Simulation summary

- S substituting for Ir at the Σ3 (111)[11̄0] symmetric tilt grain boundary in IrAl with the CsCl structure, A = 0.62 nm² per solute: RPBE (remark: not checked against measurements; the solute relaxes over 1 Å off that site) E_seg,min (from a substitutional site in bulk IrAl, negative if bound) -2.22 eV